clean c-TaN(100) with a distorted structure, O atom (in CH3O; bonded to C, and to Ta of the surface) of reacted SiMe3(OMe) (split into C3H9Si (on N) and CH3O (on Ta)), surface concentration Γ = 0.65 nm⁻² | r²SCAN ΔSCF on r²SCAN+rVV10 geometries (remark: not checked against measurements; the thin slab distorts; the surface is metastable, as it has a lower form; the slab is probably too thin, so it may be 0.4 eV off; other products may be lower) | core-level O 1s binding-energy shift (relative to O bonded to C and Si in gaseous SiMe3(OMe), after adding the adsorbate-free surface's work function): -2.72 eV | initial-state part of the O 1s shift (relative to O bonded to C and Si in gaseous SiMe3(OMe), after adding the adsorbate-free surface's work function): 0.11 eV | final-state (screening) part of the O 1s shift (relative to O bonded to C and Si in gaseous SiMe3(OMe), after adding the adsorbate-free surface's work function): -2.83 eV
Ti$_{3}$AlC(001)/m-HfO$_{2}$(001)/Ti$_{3}$AlC(001) MIM structure, O atom (bonded to 2 Hf at 1.97 to 2.04 Å and 1 La at 2.41 Å; bonded to the added La; 2.7 Å into the monoclinic HfO2(001) from the electrode's outer plane) at La on Ti's site (0.5 Å outside the electrode's outer plane) in a stack | r²SCAN ΔSCF (remark: atoms' shifts narrowly missed their lab check; one small model of the interface; atoms move off their sites; the stack's own moments are left out; the shift's zero is unsure by a few tenths of an eV) | binding-energy shift of the O 1s photoelectron line from its mean position in defect-free m-HfO$_{2}$(001) at 3–5.5 Å from the metal: -0.97 eV
a-In-Zn-O (cation ratio In:Zn = 5:1), O atom (neighbours In at 2.10 Å (which has 5 O), In at 2.12 Å (5 O), In at 2.30 Å (6 O), In at 2.31 Å (5 O); 2.43 Å from the defect) at an O vacancy (charge 0; the missing O was bonded to 4 In; nearest metals In at 1.9 Å, In at 2.3 Å, In at 2.5 Å, In at 2.7 Å and Zn at 3.1 Å) | r²SCAN ΔSCF (remark: not checked against measurements; a learned potential made the glass; it may ionize in a larger cell) | ΔE$_{B}$(O 1s) with respect to the pristine-film O average: 0.07 eV
monoclinic ZrO2 (P21/c), C on O's site next to Mg on Zr's site, charge -2, on the O site with 3 Zr at 2.05 to 2.16 Å, atom: O with 2 Zr at 2.01 to 2.14 Å and 1 Mg at 2.06 Å, 2.1 Å from the defect | r²SCAN ΔSCF (remark: such values missed their lab check) | O 1s core-level shift relative to the same site in the perfect crystal: -0.74 eV | O 1s binding energy minus its site-averaged value in the defect-free lattice: -0.97 eV | O 1s BE shift due to initial-state effects, relative to the same lattice site in the pristine bulk: -0.75 eV | ΔE$_{B}$(O 1s) due to final-state effects (vs. the same site in the pristine host): 0.01 eV
a-In-Ga-O (cation ratio In:Ga = 2:1), O atom (neighbours In at 2.08 Å (which has 6 O), In at 2.11 Å (6 O), In at 2.13 Å (5 O); 2.84 Å from the defect) at an O vacancy holding one H (charge -1; as H on metal; the missing O was bonded to 2 In and 1 Ga; nearest metals In at 1.9 Å, In at 2.0 Å, Ga at 2.8 Å, In at 3.4 Å and In at 3.4 Å) | LAK ΔSCF on r²SCAN geometries (remark: not checked against measurements; a learned potential made the glass; it may ionize in a larger cell; metals trap two of the electrons, and in HSE06 such forms are almost never as stable as charge +1; includes a lasting rearrangement of the glass; without the cell's charged background, about 0.2 eV higher per unit of positive charge) | ΔE$_{B}$(O 1s) with respect to the pristine-film O average: -0.67 eV
amorphous HfO$_{2}$/amorphous SiO$_{2}$ heterostructure, O atom (bonded to 1 H at 0.97 Å and 3 Hf at 2.18 to 2.33 Å; bonded to the added H; 3.2 Å into the amorphous HfO2 from the interface) at interstitial H (charge +1; 4.0 Å into the amorphous HfO2 from the interface) in a stack | HSE06 ΔSCF (remark: atoms' shifts narrowly missed their lab check; one small model of the interface; includes a wider rearrangement of the stack) | core-level shift (CLS) of O 1s from its mean binding energy inside the pristine (defect-free) amorphous HfO$_{2}$: 2.22 eV
amorphous multicomponent oxide with In, Ga and Zn cations in a mole ratio of 1:2:1, O atom (of a hydroxyl; neighbours Ga at 1.88 Å (which has 4 O), Ga at 2.04 Å (3 O); H at 0.972 Å; 0.97 Å from the defect) at interstitial H (charge -1; as a hydroxyl; nearest metals Ga at 2.4 Å, Ga at 2.5 Å, In at 3.1 Å, Ga at 3.3 Å and Ga at 3.3 Å) | LAK ΔSCF on r²SCAN geometries (remark: a learned potential made the glass; metals trap two of the electrons, and in HSE06 such forms are almost never as stable as charge +1; includes a lasting rearrangement of the glass; without the cell's charged background, about 0.2 eV higher per unit of positive charge) | ΔE$_{B}$(O 1s) with respect to the pristine-film O average: 1.98 eV
bare Mo(110), O atom (bonded to W, and to 3 Mo of the surface) of intact adsorbed WOCl4, coverage 0.89 per nm² | r²SCAN ΔSCF on r²SCAN+rVV10 geometries (remark: not checked against measurements; partly dissociated, with a bond stretched by over 18%; at best metastable, as a reacted form is lower) | BE(O 1s) + Φ(adsorbate-free surface) − BE(O 1s, O bonded to W in WOCl$_{4}$ gas): -3.43 eV | O 1s BE shift, initial-state part (adsorbate-free surface WF added, reference: O bonded to W in gas-phase WOCl$_{4}$): -0.77 eV | O 1s BE shift due to final-state effects, referenced to O bound to W in WOCl$_{4}$ vapor (WF of the adsorbate-free surface added to the BE): -2.66 eV
a-In-Ga-O (cation ratio In:Ga = 1:1), O atom (neighbours Ga at 1.81 Å (which has 4 O), In at 2.07 Å (6 O), In at 2.17 Å (5 O)), undefected host, quenched structure no. 5 | r²SCAN ΔSCF (remark: not checked against measurements; a learned potential made the glass) | ΔE$_{B}$(O 1s) with respect to the pristine-film O average: -0.28 eV
amorphous Al$_{2}$O$_{3}$/amorphous InGaZnO$_{4}$ heterostructure, O atom (bonded to 3 Al at 1.79 to 1.94 Å; 2.8 Å from the defect's centre; 4.5 Å into the amorphous Al2O3 from the interface) at an O vacancy with added N (charge -1; 2.6 Å into the amorphous Al2O3 from the interface) in a stack | HSE06 ΔSCF (remark: atoms' shifts narrowly missed their lab check; one small model of the interface; includes a wider rearrangement of the stack) | core-level shift (CLS) of O 1s from its mean binding energy inside the pristine (defect-free) amorphous Al$_{2}$O$_{3}$: -0.18 eV
amorphous InGaZnO4 of low density (5.53 g/cm³), O atom (neighbours Ga at 1.84 Å (which has 4 O), Zn at 2.04 Å (5 O), In at 2.15 Å (5 O), In at 2.50 Å (5 O); 2.38 Å from the defect) at an O vacancy with one H 4.3 Å away (charge +1; as H on metal; the missing O was bonded to 3 Ga and 1 Zn; the metals nearest to the vacant site are Ga at 2.1 Å, Zn at 2.2 Å, Ga at 2.4 Å, Ga at 2.5 Å and Ga at 3.1 Å) | LAK ΔSCF on r²SCAN geometries (remark: not checked against measurements; a learned potential made the glass; the structure isn't a minimum in HSE06; without the cell's charged background, about 0.2 eV higher per unit of positive charge) | ΔE$_{B}$(O 1s) with respect to the pristine-film O average: 0.38 eV
amorphous multicomponent oxide with In, Ga and Zn cations in a mole ratio of 10:1:1, O atom (neighbours In at 2.01 Å (which has 6 O), In at 2.10 Å (6 O), In at 2.11 Å (6 O)), undefected host, quenched structure no. 7 | r²SCAN ΔSCF (remark: not checked against measurements; a learned potential made the glass) | ΔE$_{B}$(O 1s) with respect to the pristine-film O average: -0.81 eV